DFT results

Calculations on a bilayer of WSSe (Se-W-S from the bottom) on WSSe (S-W-Se from the bottom) in AbA AbA stacking (at +4% biaxial strain, sites lettered from the bottom, anions in capitals) with HSE06-D3(BJ) on r²SCAN+rVV10 geometries (remark: not checked against measurements; sensitive to the layer spacing, which this method didn't relax) yield an energy relative to AbA BcB stacking of 139.82 meV per unit cell.
Calculations on a bilayer of H-MoSeTe (Te-Mo-Se from the bottom) on H-MoSeTe (Se-Mo-Te from the bottom) midway between AbA BcB and AbA CaC stacking (sites lettered from the bottom, anions in capitals) with DFT-LDA (remark: not checked against measurements) yield an energy relative to AbA BcB stacking of 19.59 meV per unit cell and an interlayer spacing between the facing atomic planes of 3.617 Å.